harmonic transition-state theory on RPBE//rev-vdW-DF2 predicts that Al(acac)(CH3)(ads) → Al(CH3)(ads) + acac(ads) on Rh(100) (acac: acetylacetonate) has a log10 of the forward rate constant in s⁻¹ (200 °C) of 3.1, a log10 of the forward rate constant in s⁻¹ (300 °C) of 4.9, a log10 of the forward rate constant in s⁻¹ (400 °C) of 6.2 and a log10 of the backward rate constant in s⁻¹ (300 °C, per site at unit coverages) of 7.2. harmonic transition-state theory on optB88-vdW//rev-vdW-DF2 gives the elementary step MoO2Br2* → MoOBr2* + O* on the Si termination of tetragonal MoSi2(112) at 5.6 nm⁻² I precoverage (surface cell area 1.24 nm²) (remark: the same calculation in rev-vdW-DF2 missed its lab check on clean surfaces' barriers; the surface itself rearranges; the layer rearranges into a higher form than its reference, and a lower one may exist; the barrier may be too high, as the path starts above the reactants' lowest state; the search may have missed a lower arrangement of the layer; may be too fast, as any rise to the separated fragments isn't counted) a log10 of the forward rate constant in s⁻¹ (200 °C) of -1.5, a log10 of the forward rate constant in s⁻¹ (300 °C) of 1.0 and a log10 of the forward rate constant in s⁻¹ (400 °C) of 2.8. harmonic transition-state theory on r²SCAN+rVV10//rev-vdW-DF2 gives the elementary step SiHI* → SiI* + H* on the Si-terminated (210) surface of HfSi (cell with b < c < a) (remark: the same calculation in rev-vdW-DF2 missed its lab check on barriers) a log10 of the forward rate constant in s⁻¹ (200 °C) of 7.6, a log10 of the forward rate constant in s⁻¹ (300 °C) of 8.6, a log10 of the forward rate constant in s⁻¹ (400 °C) of 9.3 and a log10 of the backward rate constant in s⁻¹ (300 °C, per site at unit coverages) of 11.0. harmonic transition-state theory on rev-vdW-DF2 gives the dissociation of adsorbed Al(CH3)2Cl into adsorbed Al(CH3)Cl and CH3 on the Al-terminated θ-CuAl2(001) surface bearing 2.2 hfac per nm² (1.83 nm² cell, hfac: hexafluoroacetylacetonate) (remark: this method missed its lab check on clean surfaces' barriers; the layer rearranges into a lower form than its reference; the layer has a lower arrangement that the search missed; counts from the reactant's rearranged layer; the top may be too high, as its layer is in a higher form than the reactant's; the search may have missed a lower arrangement of the layer; may be too fast, as any rise to the separated fragments isn't counted) a log10 of the forward rate constant in s⁻¹ (200 °C) of 6.3, a log10 of the forward rate constant in s⁻¹ (300 °C) of 7.4 and a log10 of the forward rate constant in s⁻¹ (400 °C) of 8.1. harmonic transition-state theory on optB88-vdW//rev-vdW-DF2 predicts that the reaction Al(CH3CH(CH2)CH3)3I* → Al(CH3CH(CH2)CH3)2I* + CH3CH(CH2)CH3* on Al-terminated D023-ZrAl3(110) (remark: the same calculation in rev-vdW-DF2 missed its lab check on barriers; an adsorbate has partly split; an earlier saddle may be higher; the saddle is mainly another motion than the bond's breaking) has a log10 of the forward rate constant in s⁻¹ (200 °C) of 3.9, a log10 of the forward rate constant in s⁻¹ (300 °C) of 5.3 and a log10 of the forward rate constant in s⁻¹ (400 °C) of 6.3. harmonic transition-state theory on RPBE//rev-vdW-DF2 gives the reaction Al(iPr-amd)(C2H5)* → Al(iPr-amd)* + C2H5* on Al/Cu-terminated η2-CuAl(001) (axes b < c < a) (iPr-amd: N,N'-diisopropylacetamidinate) a log10 of the forward rate constant in s⁻¹ (200 °C) of 13.0, a log10 of the forward rate constant in s⁻¹ (300 °C) of 13.1, a log10 of the forward rate constant in s⁻¹ (400 °C) of 13.1 and a log10 of the backward rate constant in s⁻¹ (300 °C, per site at unit coverages) of 11.6. harmonic transition-state theory on r²SCAN+rVV10//rev-vdW-DF2 predicts that SiH2Cl2* → SiH2Cl* + Cl* on Ni/Si-terminated NiSi(111) with 1.9 (Cp) per nm² already adsorbed (surface cell area 1.54 nm²) (remark: the same calculation in rev-vdW-DF2 missed its lab check on clean surfaces' barriers; an adsorbed state may be short-lived; getting through the layer probably has a higher barrier; only an estimate, as no saddle converged) has a log10 of the forward rate constant in s⁻¹ (200 °C) of 12.1, a log10 of the forward rate constant in s⁻¹ (300 °C) of 12.0 and a log10 of the forward rate constant in s⁻¹ (400 °C) of 11.9. harmonic transition-state theory on r²SCAN+rVV10//rev-vdW-DF2 gives the elementary step SiCl3CH3* → CH3* + SiCl3* on Ti5Si3(0001) with mixed Si/Ti termination (remark: the same calculation in rev-vdW-DF2 missed its lab check on barriers; run without spin, with rev-vdW-DF2's change with spin added; the program warned about an electronic state; only an estimate, as no saddle converged) a log10 of the forward rate constant in s⁻¹ (200 °C) of 10.3, a log10 of the forward rate constant in s⁻¹ (300 °C) of 10.9, a log10 of the forward rate constant in s⁻¹ (400 °C) of 11.2, a log10 of the backward rate constant in s⁻¹ (300 °C, per site at unit coverages) of -10.5 and a log10 of the reaction probability per collision from the gas (300 °C) of 0.0. harmonic transition-state theory on r²SCAN+rVV10//rev-vdW-DF2 gives CH3OH* → CH2OH* + H* on Mo(321) already carrying 2.7 × 10¹⁴ CH2CHCH2/cm² (surface cell area 1.11 nm²) (remark: the same calculation in rev-vdW-DF2 missed its lab check on clean surfaces' barriers; the layer rearranges into a higher form than its reference, and a lower one may exist) a log10 of the forward rate constant in s⁻¹ (200 °C) of 6.0, a log10 of the forward rate constant in s⁻¹ (300 °C) of 7.2, a log10 of the forward rate constant in s⁻¹ (400 °C) of 8.0 and a log10 of the backward rate constant in s⁻¹ (300 °C, per site at unit coverages) of 0.6. harmonic transition-state theory on RPBE//rev-vdW-DF2 predicts that the reaction Al(C2H5)3* → Al(C2H5)2* + C2H5* on Al/Rh-terminated RhAl(110) precovered with 9.9 F per nm² (1.01 nm² cell) (remark: the surface itself rearranges; the layer rearranges into a lower form than its reference; it may split as it lands; the layer has a lower arrangement that the search missed; counts from the reactant's rearranged layer; the top may be too high, as its layer is in a higher form than the reactant's; the search may have missed a lower arrangement of the layer; may include a further rebuilding of the surface; may be too fast, as any rise to the separated fragments isn't counted) has a log10 of the forward rate constant in s⁻¹ (200 °C) of 11.1, a log10 of the forward rate constant in s⁻¹ (300 °C) of 11.4 and a log10 of the forward rate constant in s⁻¹ (400 °C) of 11.5. harmonic transition-state theory on rev-vdW-DF2 predicts that the reaction SiH3CH3* → SiH2CH3* + H* on Si-terminated tetragonal WSi2(112) precovered with 16.9 F per nm² (1.24 nm² cell) (remark: this method missed its lab check on clean surfaces' barriers; the surface itself rearranges; the layer rearranges into a lower form than its reference; the layer has a lower arrangement that the search missed; counts from the reactant's rearranged layer; the top may be too high, as its layer is in a higher form than the reactant's; may include a further rebuilding of the surface) has a log10 of the forward rate constant in s⁻¹ (200 °C) of -8.1, a log10 of the forward rate constant in s⁻¹ (300 °C) of -4.7 and a log10 of the forward rate constant in s⁻¹ (400 °C) of -2.4. harmonic transition-state theory on optB88-vdW//rev-vdW-DF2 gives the reaction H2* → 2 H* on Ir(211) precovered with 1.8 CH2CHCH2 per nm² (1.09 nm² cell) (remark: the same calculation in rev-vdW-DF2 missed its lab check on clean surfaces' barriers; it may split as it lands; the saddle is mainly another motion than the bond's breaking) a log10 of the forward rate constant in s⁻¹ (200 °C) of 9.4, a log10 of the forward rate constant in s⁻¹ (300 °C) of 9.8 and a log10 of the forward rate constant in s⁻¹ (400 °C) of 10.1. harmonic transition-state theory on r²SCAN+rVV10//rev-vdW-DF2 gives the dissociation of adsorbed HCOOH into adsorbed HCOO and H on O-precovered Ru(10-15) (8.9 O atoms per nm²) (surface cell area 1.35 nm²) (remark: the same calculation in rev-vdW-DF2 missed its lab check on clean surfaces' barriers; the layer rearranges into a higher form than its reference, and a lower one may exist; the search may have missed a lower arrangement of the layer) a log10 of the forward rate constant in s⁻¹ (200 °C) of 4.5, a log10 of the forward rate constant in s⁻¹ (300 °C) of 6.1, a log10 of the forward rate constant in s⁻¹ (400 °C) of 7.2 and a log10 of the backward rate constant in s⁻¹ (300 °C, per site at unit coverages) of 3.1. harmonic transition-state theory on RPBE//rev-vdW-DF2 predicts that the loss of one H atom from adsorbed CH2CHNH2 to the Co/Si-terminated CoSi2(110) surface, leaving CHCHNH2* and H* has a log10 of the forward rate constant in s⁻¹ (200 °C) of 2.1, a log10 of the forward rate constant in s⁻¹ (300 °C) of 4.0, a log10 of the forward rate constant in s⁻¹ (400 °C) of 5.3, a log10 of the backward rate constant in s⁻¹ (300 °C, per site at unit coverages) of 5.1 and a log10 of the reaction probability per collision from the gas (300 °C) of -9.5. harmonic transition-state theory on r²SCAN+rVV10//rev-vdW-DF2 predicts that the reaction Al(N(CH3)2)3* → Al(N(CH3)2)2* + N(CH3)2* on Al-terminated RuAl(100) precovered with 1.9 Me-amd per nm² (1.61 nm² cell, Me-amd: N,N'-dimethylacetamidinate) (remark: the same calculation in rev-vdW-DF2 missed its lab check on clean surfaces' barriers; may be too fast, as any rise to the separated fragments isn't counted) has a log10 of the forward rate constant in s⁻¹ (200 °C) of 2.9, a log10 of the forward rate constant in s⁻¹ (300 °C) of 4.7, a log10 of the forward rate constant in s⁻¹ (400 °C) of 6.0 and a log10 of the reaction probability per collision from the gas (300 °C, if the layer doesn't block it) of 0.0. harmonic transition-state theory on optB88-vdW//rev-vdW-DF2 predicts that cleavage of hydrogen from surface-bound CHCHNH2, with CHCHNH and H both staying adsorbed, on NiAl(100) terminated by aluminum (remark: the same calculation in rev-vdW-DF2 missed its lab check on barriers) has a log10 of the forward rate constant in s⁻¹ (200 °C) of 2.2, a log10 of the forward rate constant in s⁻¹ (300 °C) of 4.2, a log10 of the forward rate constant in s⁻¹ (400 °C) of 5.7 and a log10 of the backward rate constant in s⁻¹ (300 °C, per site at unit coverages) of -1.7.